WNiPt [Pnma], (100) surface, no spin
functional: r2SCAN meta-GGA
surface formation energy: 2.61 J/m²

Bi₆Na₅Te₁₂ [P2/m, no. 10], (001) face
functional: r²SCAN+rVV10
surface formation energy: 0.28 J/m²

F₄O₂₀SbSr₈Ta₃Zn₄ [P1, no. 1], (100) face
functional: r²SCAN+rVV10
surface formation energy: 1.24 J/m²

CaMgPbTe₃ [P3m1, no. 156], (011̄2) face
functional: r2SCAN meta-GGA
surface formation energy: 0.27 J/m²

La₂Pb₃Sr₃ [P6₃/mcm, no. 193], (101̄0) face
functional: r2SCAN meta-GGA
surface formation energy: 0.70 J/m²

hexagonal GaMnPt [P6₃/mmc, no. 194], (101̄2) face
functional: r2SCAN meta-GGA
surface formation energy: 1.33 J/m²

ordered In₀.₅Ga₀.₂₅Al₀.₂₅As [R3m, no. 160], (112̄3) face
functional: r²SCAN+rVV10
surface formation energy: 0.89 J/m²

S₃SbTl₃ [R3m, no. 160], (123̄2) face
functional: r²SCAN+rVV10
surface formation energy: 0.35 J/m²

NdCuCl4 [I41/a], (121) surface
functional: r²SCAN+rVV10
surface formation energy: 0.36 J/m²

BaCe₂O₄ [Cmcm, no. 63], (130) face
functional: r2SCAN meta-GGA
surface formation energy: 0.65 J/m²

B₃CoTaW₂ [Cmcm, no. 63], (010) face
functional: r2SCAN meta-GGA
surface formation energy: 3.60 J/m²

C₂Ce₂Ta [Immm, no. 71], (013) face
functional: r2SCAN meta-GGA
surface formation energy: 1.31 J/m²

BeNiAl3BO8 [Pmc21], (100) surface
functional: r²SCAN+U
remark: may be polar
surface formation energy: 2.24 J/m²

AlAs₂Ca₃NaSe₂ [P2/m, no. 10], (001) face
functional: r²SCAN+rVV10
surface formation energy: 0.56 J/m²

HfMo7 [C2/m], (13-1) surface
functional: r2SCAN meta-GGA
surface formation energy: 3.04 J/m²

NaSr5Zn6O12 [P21], (20-1) surface
functional: r2SCAN meta-GGA
surface formation energy: 0.96 J/m²

Pt3Ga2Si4 [P4/mbm], (112) surface
functional: r2SCAN meta-GGA
surface formation energy: 1.03 J/m²

BaO₃Re [P6₃/mmc, no. 194], (213̄0) face
functional: r2SCAN meta-GGA
surface formation energy: 1.30 J/m²

Cd₂₆CuISe₂₆ [F4̄3m, no. 216], (110) face
functional: r2SCAN meta-GGA
surface formation energy: 0.36 J/m²

LaO₄V [I4₁/a, no. 88], (001) face
functional: r2SCAN meta-GGA
surface formation energy: 0.73 J/m²

Al₃CuN₅P [I4̄2m, no. 121], (110) face
functional: r²SCAN+rVV10
surface formation energy: 2.58 J/m²

NSbTi₃ [Pm3̄m, no. 221], (110) face
functional: r2SCAN meta-GGA
surface formation energy: 1.54 J/m²

Cs₂La₂O₁₀Ti₃ [P2₁/c, no. 14], (100) face
functional: r2SCAN meta-GGA
surface formation energy: 0.06 J/m²

Ag₃O₄Ta [I4̄3m, no. 217], (211) face
functional: r2SCAN meta-GGA
remark: perhaps lowered by a distortion
surface formation energy: 0.63 J/m²